Q: What does rSCAN give for a (110) film of AlAs (about 10 Å thick, with phosphorus in place of the outermost arsenic)?
A: The electron affinity χ is 4.6 eV.

Q: What does HSE06 give for the (110) surface of diamond cubic Si (space group Fd-3m) (5.8-Å-thick slab passivated with hydrogen)?
A: The electron affinity χ is 3.1 eV.